DFT results

| formula | space group | system | method | remark | result |
|---|---|---|---|---|---|
| TaC | #225 | vacancy-mediated bismuth diffusion, C-substitutional, in a pair with V_C, rich limits at Δμ_i = 0 or zero vacancy formation energy, whichever is reached first, without other compounds | DFT-r2SCAN | this method missed its lab check; may not be converged with the cell's size; diffusion in real samples may be far faster | diffusion activation energy at the equilibrium vacancy concentration under Ta-rich conditions 3.48 eV; diffusion activation energy at the equilibrium vacancy concentration under C-rich conditions 4.11 eV |
| Langmuir–Hinshelwood step CH₃OH* + Cl* → CH₃O* + HCl* on the (211) surface of Rh precovered with 5.6 Cl per nm² | - | supercell area of 1.07 nm² | RPBE//rev-vdW-DF2 | - | ΔE‡ from the separately adsorbed reactants 1.00 eV; reverse activation energy relative to the separately adsorbed products 0.27 eV |
| the gas-phase protolysis Mo((CH3)3CN)2(N(CH3)2)2 + CH3OH → Mo((CH3)3CN)2(N(CH3)2)(CH3O) + HN(CH3)2 | - | - | ωB97X-D3(BJ) | - | length of the reacting Mo–N bond in the first reactant 1.96 angstrom; MBO(Mo–N) for the reacting bond in the first reactant 0.81; first reactant's Hirshfeld charge on molybdenum 0.76 e; internuclear distance of the reacting H–O bond in the second reactant 0.96 angstrom; MBO of the reacting H–O bond in reactant 2 0.98 |
| Ti at the coherent interface of Cu(111) with two sheets of h-BN | - | one solute atom per 0.66 nm², matched at 1:1 surface cells, rotated by 0°, BN strained by 0.7% and 0.7% | r2SCAN+rVV10 | not checked against measurements; an idealized interface, with no sites tried inside the BN | E_seg^FS, solute from a bulk substitutional site in Cu to the Cu fracture surface (negative = binding) -0.02 eV |
| amorphous oxide with a metal composition of In:Ga:Zn = 5:1:6 | - | O atom (neighbours Zn at 2.00 Å (which has 4 O), In at 2.09 Å (4 O), Zn at 2.11 Å (4 O), In at 2.30 Å (6 O); 2.69 Å from the defect) at an O vacancy (charge +2; the missing O was bonded to 2 In and 2 Zn; nearest metals Zn at 2.1 Å, In at 2.2 Å, In at 2.3 Å, Zn at 2.4 Å and Zn at 3.2 Å), broadening of 1 eV, energy axis shifted so the ZnO peak matches experiment | r2SCAN with a full core hole | not checked against measurements; a learned potential made the glass | maximum cross section σ_max of the sole O K-edge absorption peak 1.21 Mb |
| a-InGaZnO₄ terminated by OH at an areal density of 6.9 nm⁻² | - | band of the antisymmetric C-H stretch of CH3 bonded to C (4 modes per cell) at the reacting site after the step O-AlMe(OiPr)* + H2O → O-Al(OH)(OiPr)* + CH4 (earlier: AlMe2(OiPr) monomer binds at O-H and loses Me as CH4), 1.2 nm² surface cell | r2SCAN+rVV10 | such values missed their lab check in r2SCAN+rVV10; one small patch, and a learned potential made the glass; the product may have lower forms | intensity-weighted centroid of the harmonic frequencies 3095 1/cm; 0→1 transition wavenumber (Morse oscillator estimate) 2968 1/cm; vibrational wavenumber in the harmonic approximation with hydrogen exchanged for deuterium 2292 1/cm |
| amorphous InGaO_x (In/Ga = 3/1) | - | In atom (bonded to 7 O at 2.14 to 2.58 Å), defect-free, melt-quenched sample 5 | DFT-r2SCAN | such values missed their lab check, which had only other elements; a learned potential made the glass | QCC C_Q for In-115 63 MHz; η_Q 0.88 |
| hydroxylated monoclinic HfO2(-111), with 2.3 terminal OH and 2.3 bridging OH per nm² | - | gain peak (mostly the symmetric C-H stretch of CH3 bonded to C) in the infrared difference spectrum (after less before, reacting groups only, field normal to the surface, 20 cm-1 line width) of the step O-H* + AlEt3 → O-AlEt2* + C2H6, 1.3 nm² cell | r2SCAN+rVV10 | not checked against measurements; the product may have lower forms | increase in infrared intensity per cell (equivalent single line of the same height) 14 km/mol |
| O at an interstitial site in a-In₂O₃ | - | avg. over sites | DFT-HSE06 | a learned potential made the glass; not checked against measurements; it may sooner change its charge at most sites; a lower hop is often missed | lowest single-hop barrier (charge -2, the spare oxide ion moves on) 0.86 eV; lowest single-hop barrier (charge 0, the O-O bond passes to another pair of O) 1.36 eV |
| SiO₂(101) (α-cristobalite, 4.9 single silanols/nm²) | - | band of the umbrella of CH3 bonded to Ga (2 modes per cell) at the reacting site after the step O-SiMe3* + GaMe3 → O-GaMe2* + SiMe4 (earlier: SiMe3(NMe2) binds at O-H and loses NMe2 as HNMe2), 1.6 nm² surface cell | rev-vdW-DF2 | such values missed their lab check in r2SCAN+rVV10; the product may have lower forms | intensity-weighted centroid of the harmonic frequencies 1198 1/cm |
| reaction Ru(acac)2(CO)* → Ru(acac)(CO)* + acac* on Al/Ru-terminated RuAl(110) | - | acac: acetylacetonate | harmonic transition-state theory on optB88-vdW//rev-vdW-DF2 | the same calculation in rev-vdW-DF2 missed its lab check on barriers | 200 °C forward rate constant, log10(k/s⁻¹) 10.4; 300 °C forward rate constant, log10(k/s⁻¹) 10.8; 400 °C forward rate constant, log10(k/s⁻¹) 11.2; log10 k_b (s⁻¹ per site, unit coverages) at 300 °C 7.7 |
| AlAs | F-43m | cleavage on the (111) plane, cut between atomic planes 2.46 Å apart, with Al outermost on one side and As on the other | DFT-r2SCAN | - | unrelaxed E_sep (opening δ = 0.15 Å) 0.081 J/m2; unrelaxed E_sep (opening δ = 0.3 Å) 0.271 J/m2; unrelaxed E_sep (opening δ = 0.45 Å) 0.519 J/m2; unrelaxed E_sep (opening δ = 0.6 Å) 0.791 J/m2; unrelaxed E_sep (opening δ = 0.65 Å) 0.884 J/m2; unrelaxed E_sep (opening δ = 0.8 Å) 1.160 J/m2 |
| one Ne atom on free-standing monolayer 1H-MoS2 with two neighbouring S vacancies in the upper face | - | - | rev-vdW-DF2 on r2SCAN+rVV10 geometries | r2SCAN+rVV10 missed its lab check on the few such cases measured; bonds of the sheet break open; new bonds form within the sheet; partly strain, at r2SCAN+rVV10's lattice constant | potential energy at the permeation saddle point relative to infinite gas–sheet separation 7.22 eV; barrier to pass through the sheet from the upper-side physisorption well 7.27 eV |
| interstitial C near the interface of nitrided SiO2 on 4H-SiC(11-20) | - | 0.1 Å into the amorphous SiO2 from interface 2, bonded to 1 H + 1 N + 1 Si at charge +2, bonded to 1 O + 2 Si at charge -2 | DFT-HSE06 | one site in one model; its rebonding leaves an atom further out short of a bond; this method missed its lab check | C1̄3 isotropic hyperfine constant (A_iso) on the maximum-spin atom, charge state -1 75.8 MHz |
| sapphire (Al₂O₃) | - | lanthanum atom occupying an aluminum lattice site complexed with a silicon atom occupying an aluminum lattice site, charge 0, spin 1/2, about C1 symmetry, nucleus: O with 1 Si at 1.69 Å and 3 Al at 1.89 to 2.10 Å, 1.69 Å from the atom with the most spin | r2SCAN on HSE06 geometries | this charge is never the stable one; the sign means little, as η is near 1 | e²qQ/h for ¹⁷O -2.98 MHz |
| Pd(111)/Al₀.₆₇Sc₀.₃₃N(0001)/Pt(111) capacitor, listed top to bottom, with wurtzite Al₀.₆₇Sc₀.₃₃N, short-circuited | - | 8 cation planes thick, ordered alloy with zigzag chains of the rarer cation, fcc Pt and fcc Pd strained to fit the film, abrupt single-domain model, polarized away from the top interface | r2SCAN+rVV10 | not checked against measurements | mid-film out-of-plane polarization as a fraction of the bulk value 100 % |
| Ge dangling bond backed by two Si and one Ge near the interface of SiO₂ on relaxed Si₀.₂₅Ge₀.₇₅(001) | - | 0.9 Å into the Si0.25Ge0.75 from interface 1, total charge 0, reaction: Ge-H + H2O → Ge-OH + H2 | DFT-HSE06 | one path at one site in one model; the products have a lower arrangement; not checked against measurements | reverse energy barrier 0.95 eV |
| NbN | #187 | interstitial carbon, C_N plus the kicked-out N atom, p_CH₄ = p_H₂ = 1 bar, competing compounds not considered | r2SCAN+rVV10 on rescaled r2SCAN geometries | not checked against measurements | log10 of the carbon solubility (atoms per host atom) at 100 °C -76.6; log10 of the carbon solubility (atoms per host atom) at 400 °C -40.0; log10 of the carbon solubility (atoms per host atom) at 800 °C -22.8 |
| AbC/AbC-stacked ZrSSe over ZrSe₂ (S, Zr and Se planes from the bottom up) | - | stacking sequence read from the bottom up, capital letters denote anions, lattice-matched by strain | HSE06-D3(BJ) on r2SCAN+rVV10 geometries | not checked against measurements | potential step (top vacuum minus bottom vacuum) -49.2 mV |
| clean Ni(111) | - | etch step HBr(g) → Br (on 3 Ni) + H (on 3 Ni) (HBr breaking its H-Br bond), 0.83 nm² supercell | r2SCAN+rVV10 | not checked against measurements | ΔE_rxn (separated reactants → product) -2.47 eV |
| AlH3(N(CH3)3) adsorbed on Al/Ni-terminated NiAl(110) precovered with 1.2 iPr-dad per nm² | - | 1.64 nm² cell, iPr-dad: 1,4-diisopropyl-1,4-diazabutadiene | rev-vdW-DF2 | this method missed its lab check on clean surfaces; the clean surface's cell may differ in width | change in adsorption energy relative to the clean surface (positive = weaker binding) 0.16 eV |
| polar orthorhombic (Pca21) Hf0.5Zr0.5O2 with Ca on 3.12% of the cation sites and W on 3.12% of the cation sites | - | stress-free, one quasi-random Hf15Zr15CaWO64 cell | r2SCAN+rVV10 | - | ρ 8.177 g/cm3; effective phonon frequency of the polar modes 304 1/cm |
| product complex of the gas-phase protolysis Ru(acac)2(CO)2 + HI → Ru(acac)I(CO)2 + Hacac | - | singlet; Hacac: acetylacetone (enol), acac: acetylacetonate | PBE0-D3(BJ)//ωB97X-D3(BJ) | not checked against measurements | relative enthalpy at 298 K (vs. separated reactants) -84.7 kJ/mol |
| amorphous GaZnO_x (Ga/Zn = 5/1) | - | Ga atom (with a share of the trapped electrons; neighbours O at 1.84, 1.91 and 1.94 Å; nearest metal Ga at 2.40 Å; 3.2 Å from the defect) at interstitial H (charge -1; as a hydroxyl; nearest metals Ga at 2.5 Å, Ga at 2.8 Å, Ga at 2.8 Å, Ga at 2.8 Å and Zn at 3.2 Å) | DFT-r2SCAN | such values missed their lab check; a learned potential made the glass; metals trap two of the electrons | NQCC C_Q for Ga-71 -23.2 MHz; η_Q 0.25 |
| GaAlAs2 (P-4m2) with Mg on 12.5% of the Al sites (1.4×10²¹ cm⁻³) | - | ordered alloy, periodic array of neutral dopants, at the undoped r2SCAN lattice, no spin-orbit coupling | LAK on r2SCAN geometries | the same calculation in HSE06 missed its lab check | rigid-band blue shift of the absorption edge of the undoped host at the same hole density 0.330 eV; optical effective mass m*_opt (undoped host, rigid bands, same hole concentration) 0.526 m0; rigid-band unscreened plasma energy of the pristine host at equal hole density 1.89 eV |
| ZrHfO₄ | #7 | yttrium atom occupying a zirconium lattice site complexed with an oxygen-site vacancy, polar orthorhombic phase, Hf and Zr in alternate (001) planes, charge 0, spin 1/2, on the O site with 1 Hf and 2 Zr at a mean 2.11 Å, about C1 symmetry, nucleus: Hf with 7 O at 2.04 to 2.27 Å, 3.52 Å from the atom with the most spin | r2SCAN on HSE06 geometries | the isotropic part lacks core polarization | isotropic hyperfine coupling constant of ¹⁷⁷Hf 18.8 MHz; ¹⁷⁷Hf anisotropic hyperfine parameter b (A∥ = a + 2b) 0.61 MHz |
| heavily carbon-doped AlAs (F-43m, 1.4×10²¹ dopant atoms/cm³ on 6.25% of the arsenic sites) | - | neutral dopants on a regular lattice, r2SCAN cell of the dopant-free crystal, SOC off | TASK on r2SCAN geometries | not checked against measurements | E_V(doped) − E_V(undoped) with the host cores aligned 0.137 eV; fraction of spectral weight preserved at the valence band edge 96 %; fraction of the valence band edge state on carbon 2.9 %; E_C(doped) − E_C(undoped) with the host cores aligned 0.040 eV; Bloch spectral weight of the CB edge 94 %; carbon character of the conduction band edge 2.7 % |
| monoclinic ZrO₂ | #14 | platinum atom occupying a zirconium lattice site, charge +2, spin 1, about C1 symmetry, nucleus: O with 3 Zr at 2.05 to 2.20 Å, 2.76 Å from the atom with the most spin | DD-PBE0 on HSE06 geometries | a lower, rearranged state exists | ¹⁷O Fermi contact term -3.79 MHz; uniaxial hyperfine constant b of the oxygen-17 nucleus (A∥ = a + 2b) -4.19 MHz; N↑ − N↓ in the atom's Voronoi cell 0.048 electrons |
| diffusion of the pair of substitutional S and a vacancy on Si sites along the coincidence interface of Si-terminated CoSi2(111) with Ta-terminated WC-type TaN(0001) | - | near-coincidence 7:12 cell, rotated through 10.9°, TaN layer under -2.2% and -2.2% in-plane strain | DFT-PBEsol | the same calculation in r2SCAN missed its lab check; an idealized interface | migration energy barrier in the [1̄01] direction 2.95 eV; migration energy barrier in the [12̄1] direction 2.95 eV; lowest-direction migration energy relative to bulk 1.08 eV; migration barrier in the easiest direction minus the bulk's, plus the segregation energy -0.85 eV |
| reaction Ru(C6H6)(tmm)* → Ru(C6H6)* + tmm* on Ru(0001) precovered with 7.5 NH per nm² | - | 1.59 nm² cell, tmm: trimethylenemethane | rev-vdW-DF2 | this method missed its lab check on clean surfaces' barriers; the layer has a lower arrangement that the search missed; the barrier may be too high, as the path starts above the reactants' lowest state; the clean surface's value is doubtful; it binds differently on the clean surface | transition-state energy relative to that on the clean surface, both referenced to the gas phase 1.16 eV |
| O vacancy with added NH near the a-Al₂O₃/a-SiO₂ interface | - | 1.2 angstroms inside the Al₂O₃ (amorphous) from interface 1 | DFT-HSE06 | one site in one model; a metastable level; the passivant doesn't stay bonded at the defect; this method missed its lab check | +2/+1 CTL referenced to the VBM of amorphous Al₂O₃ 1.40 eV; +1/0 CTL referenced to the VBM of amorphous Al₂O₃ 1.17 eV |
| GaAs (110) surface, bare before adsorption, with 13.3 × 10¹⁴ H atoms/cm² adsorbed | - | 1.35 nm² supercell | r2SCAN+rVV10 | a rebuilt layer, which a real surface needn't reach; from a provisional projection | average ICOHP per intact As–Ga backbond prior to modification, for raised surface As coordinated to 3 added H -5.55 eV; mean ICOHP of unbroken As–Ga backbonds after surface modification (lifted surface As bound to 3 added H) -3.85 eV |